[r²SCAN] Cs2CaZn3F12 [R-3m]: Ca 3d projected DOS at the Fermi level (states/eV per Ca atom) = 0.018, Zn 3d projected DOS at the Fermi level (states/eV per Zn atom) = 0.50, F 2p projected DOS at the Fermi level (states/eV per F atom) = 0.28